formula, space group, system, method, compression modulus [GPa]
Ba2PtHgN, P4/mmm, -, DFT-LDA, 68
Cu2In2SnSb, R3m, -, hybrid DFT (HSE06), 66
TiTa, "Pmmn, #59", keeping the TiMo lattice, DFT (r2SCAN), 204
Ta5VSi4, "P4/m, #83", -, PET-OMat-S (machine-learned potential), 202
CaFePdSi2, I-4m2, -, PET-OMat-S (machine-learned potential), 105
Y2Si2Se7, "C2/m, #12", -, DFT (r2SCAN), 47
WMn2InB4, "Pmmm, #47", -, DFT (PBEsol), 214
Mg3HgS2Se2, "R3m, #160", -, SevenNet-0 (machine-learned potential), 48
Cu2HgSiSeS2Te, "Cm, #8", -, DFT (PBEsol), 69
HfTi2Pt, Ama2, -, MACE-MPA-0 (machine-learned potential), 163
Pd3FePt4, "P4/mmm, #123", -, DFT (PBEsol), 241
Ge2SnS2Te, "P-3m1, #164", -, PET-OMAD-S (machine-learned potential), 60